[r2SCAN-D4//ωB97X-D3(BJ)] gas-phase ion-pair formation e⁻ + SiMe2(iPr) → SiMe(iPr)⁺ + CH3⁻ + e⁻ (remark: not checked against measurements): thermochemical threshold Eth(0 K) = 10.13 eV
[PBE0-D3(BJ)] gaseous GeCl3(NEtMe): shortest center-to-ligand Ge-Cl distance = 2.126 Å, longest Ge-Cl bond length, centre to ligand = 2.146 Å, d(Ge-N), centre to ligand = 1.795 Å, IAO atomic charge at the Ge center = 1.10 e, QTAIM charge on the central Ge = 2.03 e
[HSE06 hybrid DFT] monoclinic ZrO2, C_{O} center, charge +1, spin 1/2, on the O site with 3 Zr at a mean 2.09 Å, about C1 symmetry, nucleus: O with 1 C at 1.38 Å and 3 Zr at 2.13 to 2.80 Å, 1.38 Å from the atom with the most spin (remark: this charge is never the stable one): p-orbital spin population in the atom's PAW sphere = 0.087 electrons
[ωB97M-V/SMD//B3LYP-D4] breaking of the Si-C bond in a cluster model of SiC or SiCO, Si(OH)3-CH(SiH3)2, through acid hydrolysis with H3O⁺ in water, 3 extra explicit H2O, [etchant] = 1 M, dissociative mechanism (remark: this method missed its lab check; the change with temperature is unreliable; probably too high, as the hydronium must stay beside the bond): largest free energy barrier at 80 °C measured from the reactants or any preceding minimum = 190.0 kJ mol⁻¹, log10 of the pseudo-first-order Eyring rate constant per bond in s⁻¹ at 80 °C and 1 mol/L etchant = -15.2, largest free energy barrier at 160 °C measured from the reactants or any preceding minimum = 207.0 kJ mol⁻¹, log10 of the pseudo-first-order Eyring rate constant per bond in s⁻¹ at 160 °C and 1 mol/L etchant = -12.0
[RPBE ΔSCF on r2SCAN+rVV10 geometries] gaseous 1,3-diisopropyltriazene (Htriaz), C atom (bonded to H, N and 2 C; C-N 1.47 Å, C-C 1.52 Å), single molecule in vacuum: C 1s binding energy (referenced to the vacuum level, calibrated to one measured line) = 290.86 eV, C 1s CLS relative to C coordinated to 4 H in an isolated CH4 molecule = 0.02 eV
[B2GP-PLYP-D3(BJ)//ωB97X-D3(BJ)] gas-phase DEA reaction TaHF2 + e⁻ → TaHF + F⁻ (remark: not checked against measurements; a ground state's spin is unsure): thermochemical threshold Eth(0 K) = 3.62 eV
[optB86b-vdW on r2SCAN geometries] VN (P-6m2), dissolved Ru, rich limits set by the pure elements or spontaneous vacancies, ignoring other compounds (remark: the same calculation in r2SCAN missed its lab check; this route is in doubt): equilibrium Ea for N-vacancy-assisted diffusion from the ground-state site, V-rich = 6.75 eV, equilibrium Ea for N-vacancy-assisted diffusion from the ground-state site, N-rich = 14.95 eV
[r2SCAN ΔSCF on r2SCAN+rVV10 geometries] surface-hydroxylated m-HfO2(-111) (2.3 OH_t and 2.3 OH_br per nm²), surface Hf atom (bonded to 6 O, and to C of the adsorbate; 1.6 Å below the adsorbate-free surface's top heavy atom) beside intact adsorbed (2,4-dimethylpentadienyl)(ethylcyclopentadienyl)ruthenium, adsorbed at a surface density of 0.76 × 10¹⁴ per cm² (remark: its lab check passed, but had no case like this; less sure for a transition metal in a compound): EB(Hf 4f7/2) − EB(substrate Hf 4f7/2) = 0.16 eV, initial-state term of ΔEB(Hf 4f7/2) relative to the substrate line = 0.21 eV, core-hole screening contribution to the Hf 4f7/2 BE shift relative to the substrate signal = -0.05 eV
[harmonic transition-state theory on RPBE//rev-vdW-DF2] Ru–ligand bond scission in Ru(CH3C(O)CHC(CH2)O)(acac)* yielding Ru(acac)* + CH3C(O)CHC(CH2)O* on Ru(10-11), acac: acetylacetonate (remark: close to its periodic image, so may depend on the cell's size): log10(k_rev/s⁻¹) at 300 °C, per site at unit coverages = -2.4
[ωB97X-D3(BJ)] activated complex of the gas-phase reaction between SiCl(CH3)3 and Si(OH)2(OSiH3)2 yielding Si(CH3)3(OSi(OH)(OSiH3)2) and HCl, singlet path; second reactant: a molecular model of a geminal silanol; surface modeled: silica: forming H–Cl bond length = 2.19 Å, Mayer bond order of the forming H-Cl bond = 0.09
[r2SCAN meta-GGA] junction of two fcc Rh(001) electrodes with 6.9 O atoms per nm² between them, bottom layer named first, in-plane close-packed directions parallel (remark: this method missed its lab check; an idealized interface; the parted faces rebuild; it has moments that may be an artifact; a lower structure may exist): W_sep,min = 3.01 J/m²
[r2SCAN meta-GGA] InGaZnO4 (amorphous, quench rate = 270 K/ps), O atom (bonded to 1 In and 2 Ga; 3.10 Å from the defect) at an O vacancy (charge 0; the missing O was bonded to 2 Ga and 1 Zn; nearest metals Zn at 1.6 Å, Ga at 1.8 Å, Ga at 1.8 Å, Zn at 3.2 Å and In at 3.4 Å) (remark: not checked against measurements; a learned potential made the glass; with the core hole its sign may differ): O 1s BE shift (initial state only) vs. mean O BE of the defect-free film = 0.36 eV, O 1s BE shift (initial state only, same atom, defective minus pristine) = 0.07 eV
[ωB97M-V//ωB97X-D3(BJ)] bond scission in a free WF5(SH) molecule to form WF5 and SH (remark: not checked against measurements): BDE at 0 K = 2.16 eV
[r2SCAN ΔSCF on r2SCAN+rVV10 geometries] bare α-Al2O3(0001), Cl atom (bonded to Ti, and to Al of the surface; Cl-Ti 2.66 Å, Cl-surface Al 2.21 Å; one of 2 alike) of intact adsorbed TiCl4, coverage 0.73 per nm² (remark: its lab check passed, but had no case like this; partly dissociated, with a bond stretched by over 18%): chlorine 2p3/2 ionisation energy referred to the adsorbate-free surface's vacuum level after calibration against a single measured line = 204.17 eV
[r2SCAN+rVV10] bare C54-TiSi2(001), surface Si atom (bonded to 2 Si and 4 Ti, and to C of the adsorbate; level with the adsorbate-free surface's top heavy atom) beside reacted hexafluorobutadiene (split into C4F3 (on Si and Ti) and 3 × F (on Ti)), coverage 0.64 per nm² (remark: the thin slab distorts; the surface is metastable, as it has a lower form; other products may be lower): min. Si-Si bond distance = 2.54 Å, largest bonded Si–Si distance = 2.58 Å, minimum Si–Ti bond length = 2.57 Å, longest Si-Ti bond distance = 2.97 Å, Si–C(ads) bond length = 1.89 Å
[B2GP-PLYP-D3(BJ)//ωB97X-D3(BJ)] gas-phase dissociative electron attachment e⁻ + SeH(iPr) → SeH⁻ + iPr (remark: not checked against measurements): thermochemical threshold Eth(0 K) = 0.46 eV
[B2GP-PLYP-D3(BJ)//ωB97X-D3(BJ)] the gas-phase dissociative electron attachment e⁻ + Al(EtCp)Me2 → Al(EtCp)Me + CH3⁻ (remark: not checked against measurements): thermochemical threshold Eth(0 K) = 3.28 eV
[detailed balance with unit sticking on rev-vdW-DF2] adsorbed CH3CH2CH2CH3 on silicon-terminated MoSi2(10-11) (hexagonal polymorph) (remark: this method missed its lab check on binding energies): log10 k_des (s⁻¹) at 200 °C = 11.4, log10 k_des (s⁻¹) at 300 °C = 12.0, log10 k_des (s⁻¹) at 400 °C = 12.3
[ωB97X-D3(BJ)] the gas-phase oxidative addition Ir(Me-amd)(CO) + HCl → IrH(Me-amd)Cl(CO), Me-amd: N,N'-dimethylacetamidinate: Ir Hirshfeld charge (first reactant) = 0.06 e, Cl–H interatomic distance for the bond undergoing reaction in the second reactant = 1.28 Å, Mayer bond order (MBO) of the reactive Cl–H bond in the second reactant = 0.99, Hirshfeld charge on Cl in the second reactant = -0.13 e
[HSE06 on r2SCAN geometries] Ru atom inserted into amorphous TiO2, charge state +2, EF at midgap, averaged over the lowest-energy site of each cell (remark: not checked against measurements; a learned potential made the glass): solution energy referenced to the isolated Ru atom = -5.81 eV
[r2SCAN+rVV10] clean W(110) surface, reaction [S]* + HfCp(NMe2)3 → NMe2* + [S]Hf(C5H5)(NMe2)2* (HfCp(NMe2)3 = (cyclopentadienyl)tris(dimethylamido)hafnium) at a full inhibitor layer of butanethiol (bound by BuSH → C4H9* + S* + ½ H2; 2.7 per nm²), simulation cell cross-section 1.48 nm² (remark: not checked against measurements): E(adsorbed products) − E(separated reactants) = 0.65 eV, reaction energy between isolated reactants and isolated products = 3.57 eV
[HSE06 hybrid DFT] beta-YF3, Sn_{Y} center: nearest-neighbour Sn–F distance, charge state -3 = 2.22 Å, off-center displacement of Sn (charge state -3) = 0.49 Å
[HSE06-D3(BJ)//r2SCAN+rVV10] α-cristobalite SiO2(101) with 4.9 single silanols per nm², reaction W(CO)6 → W(CO)5* + CO (neutral ligand's displacement), 1.63 nm² cell (remark: not checked against measurements): energy barrier measured from the adsorbed state = 1.54 eV, TS energy vs. separated reactants = 0.91 eV, reverse barrier from the adsorbed products = 0.77 eV, overall activation energy, largest rise from any state to a later one, with desorption included = 1.54 eV
[DD-r2SCAN + one-dimensional multiphonon theory with HSE06 coupling] c-Si, B_{i} center, overall spin moment 1 μB when the defect charge is 0, 0 μB when it is -1 (remark: one charge is never the lowest (negative U); such values missed their lab check badly, and real capture can be far faster): σn(T = 300 K) for direct multiphonon capture of an electron at a defect of charge 0 = 1.5e-14 cm²